Simulation summary

Calculations on ZrNH in P42/mmc with SevenNet-l3i5 (machine-learned potential) yield a total energy with respect to the F-43m-ordered phase of 170.0 meV per atom.
With PET-MAD-S 1.6 (machine-learned potential), we obtain for Hf5C4O in R-3m (-3% uniaxial strain along [11-20], other dimensions held) a strain energy E_s of 15.22 meV per atom and a uniaxial normal stress (compression negative) of -13.45 GPa.
With HSE, we obtain for rock-salt GeSe in Fm-3m, cubic (remark: doubtful: it includes the strain energy of another functional's geometry) a relative energy vs. the Pmma polymorph of 68.59 meV per atom.
With r²SCAN, we obtain for tetragonal AlAu5 in P4/mmm, tetragonal (biaxially strained by +1.6% in the (001) plane, cell otherwise fixed) an electronic density of states near the Fermi level (within about 0.2 eV) of 0.283 states/eV per atom, a strain energy E_s of 6.928 meV per atom and an average in-plane stress (tensile positive) of 3.920 GPa.